H-covered Si(110), reaction GeH2(g) + H* → GeH3* (insertion in a surface bond) at a surface Si atom, 1.25 nm² cell by transition-state theory on ωB97M-V//r2SCAN+rVV10 (remark: not checked against measurements) → base-10 logarithm of the rate constant (s⁻¹) at 800 °C, with the adsorbed state as the initial state 11.6, base-10 logarithm of the rate constant (s⁻¹) at 1000 °C, with the adsorbed state as the initial state 11.8